Calculated properties

At the HSE level, CoFeBa6C8 (space group P-1, no. 2) shows an electronic DOS in a window of about ±0.4 eV centered on the Fermi energy of 0.283 states/eV per atom, a DOS spin polarization near EF of -4.17 % and a maximum local spin moment of 2.181 μ_B.